Calculated properties

At the RPBE on r2SCAN geometries level, Fe migration by the vacancy mechanism in TiC in Fm-3m (on Ti's site, paired with a vacancy of Ti) (remark: not checked against measurements; an upper bound; a lower path may be missing; activation energies built on it missed their lab check) shows an activation energy for migration in three dimensions of 5.78 eV and a highest saddle-point energy for solute jumps, relative to the most stable solute–vacancy pair of 5.64 eV.
At the r2SCAN ΔSCF on r2SCAN+rVV10 geometries level, a Si atom (bonded to 4 Br, and to 2 O of the surface) of intact adsorbed SiBr4 on amorphous HfO$_2$ with 6.7 OH groups/nm² (adsorbed at a surface density of 0.84 × 10¹⁴ per cm²) (remark: not checked against measurements; one small patch, and a learned potential made the glass; at best metastable, as a reacted form is lower) shows a Si 2p3/2 CLS relative to Si coordinated to 4 Br in an isolated SiBr$_4$ molecule of -2.21 eV, an initial-state contribution to the Si 2p3/2 core-level shift relative to Si bonded to 4 Br in gas-phase SiBr$_4$ of -1.15 eV and a Si 2p3/2 BE shift due to final-state effects, referenced to Si with 4 bonded Br neighbors in SiBr$_4$ vapor of -1.06 eV.